First-principles data

## aminated monoclinic HfO2(001), with 3.8 bridging NH2 and 3.8 bridging OH per nm², then modified (NH2 replaced by Br: 2.8 per nm²), recoil ejection of Br from the surface, Br sitting 0.15 Å below the top atom, 2-fold coordinated to substrate Hf, one run after a 5.984 eV kick straight out along the normal, lateral cell area 1.06 nm², 0 K
r2SCAN molecular dynamics results
magnetic moment within the Br's atomic spheres (at 14.8 fs): 0.00 μB
magnetic moment within the Br's atomic spheres (at 28.3 fs): 0.00 μB
magnetic moment within the Br's atomic spheres (at 43.3 fs): 0.00 μB
magnetic moment within the Br's atomic spheres (at 61.3 fs): 0.00 μB
magnetic moment within the Br's atomic spheres (at 79.3 fs): 0.00 μB
magnetic moment within the Br's atomic spheres (at 98.8 fs): 0.00 μB